{"formula": "ZnCrTi(PO4)3", "sg": "R3c", "xc": "r2SCAN+U", "P–O nearest-neighbor distance [Å]": 1.50, "Ti–O nearest-neighbor distance [Å]": 1.87, "Cr–O nearest-neighbor distance [Å]": 1.92, "Zn–O nearest-neighbor distance [Å]": 2.13}
{"formula": "CsMnF4", "sg": "P4/n", "xc": "r2SCAN+U shifted to the HSE06 gap", "static index of refraction (electronic only)": 1.60, "electronic contribution to the dielectric constant": 2.55, "n(589 nm)": 1.63, "double refraction at long wavelengths": 0.006, "optical anisotropy Δn (589 nm)": 0.029, "V-number": 21}
{"formula": "Y2RhCu", "sg": "P21/m", "xc": "DFT (r2SCAN)", "Rh–Cu nearest-neighbor distance [Å]": 2.66, "Y–Rh nearest-neighbor distance [Å]": 2.91}
{"formula": "ScTiAg", "sg": "P4/nmm", "xc": "DFT (r2SCAN)", "3d-projected electron count per Sc site in the occupied bands": 1.9, "occupied Sc 3d band center relative to the Fermi level [eV]": -1.29, "3d-projected electron count per Ti site in the occupied bands": 2.9, "occupied Ti 3d band center relative to the Fermi level [eV]": -1.08, "4d-projected electron count per Ag site in the occupied bands": 9.8, "occupied Ag 4d band center relative to the Fermi level [eV]": -5.14}
{"formula": "YbAu2In", "sg": "Fm-3m", "xc": "DFT (r2SCAN)", "average Bader volume of Yb [Å3]": 14.8, "average Bader volume of Au [Å3]": 24.8, "average Bader volume of In [Å3]": 19.3}
{"formula": "Y4Rh2Zn", "sg": "P4/mmm", "xc": "DFT (r2SCAN)", "Y–Rh nearest-neighbor distance [Å]": 2.97, "Y–Zn nearest-neighbor distance [Å]": 2.99}
{"formula": "Cs2CrO4", "sg": "Pnma", "xc": "DFT (r2SCAN)", "me* (DOS) [m_e]": 12, "conduction-band effective DOS at room temperature [per cm³]": 1e+21, "E_CB2 − E_CB1 [eV]": 0.00, "hole effective mass [m_e]": 10, "density of states effective mass of holes [m_e]": 18, "effective DOS Nv (T = 300 K) [per cm³]": 1.8e+21}
{"formula": "Sr2SiS4", "sg": "Ama2", "xc": "r2SCAN+rVV10", "formation enthalpy [eV per atom]": -1.81}
{"formula": "YSc4Sb5", "sg": "Immm", "xc": "r2SCAN+rVV10", "formation enthalpy [eV per atom]": -1.17}
{"formula": "C6H5AsN2S2", "sg": "P-1", "xc": "r2SCAN+rVV10 shifted to the HSE06 gap", "principal index of refraction at λ = 589 nm with vibration direction 33° from c": 2.04, "RI at 589 nm (vibration direction 45° from b)": 2.13, "refractive index at 589 nm for light polarized at 48° to a": 2.56}
{"formula": "Sr2BiSnS5", "sg": "Cmc21", "xc": "r2SCAN+rVV10", "principal EFG component Vzz at the Bi site [×10²¹ V/m²]": 21.6, "quadrupole asymmetry parameter for bismuth": 0.89, "absolute value of eQV_zz/h at the bismuth nucleus [MHz]": 220, "highest zero-field quadrupole resonance frequency of the Bi nuclei [MHz]": 34.3, "principal EFG component Vzz at the Sn site [×10²¹ V/m²]": -13.8, "quadrupole asymmetry parameter for tin": 0.97}
{"formula": "Ca5Si2As6", "sg": "Pbam", "xc": "DFT (r2SCAN)", "shear modulus [GPa]": 31.3, "modulus of elasticity [GPa]": 78.2, "ν": 0.25, "ρ_calc [g/cc]": 3.80, "modulus of hydrostatic compression [GPa]": 52.3, "AU": 0.56}